Calculated properties

- c-BAs, point defect N_i, net charge -1 e: DFT (PBEsol) (remark: from a small supercell, whose images affect the defect strongly; rough, as it relaxed to another structure than r2SCAN's; that move may be an artifact of one k-point; rough, as its distortion may be an artifact of one k-point) nearest-neighbor N–B distance 1.40 Å, nearest-neighbor N–As distance 1.74 Å, distance between N and its 2nd closest neighboring As atom 2.30 Å, distance between N and its 2nd closest neighboring B atom 2.51 Å
- zinc-blende BP (F-43m), N on P's site, neutral: HSE06 hybrid DFT N–B distance to the 4 nearest B neighbors 1.70 Å, longitudinal force constant Φ_L(N–B) for the 4 B atoms nearest to N 3.5 eV/Å²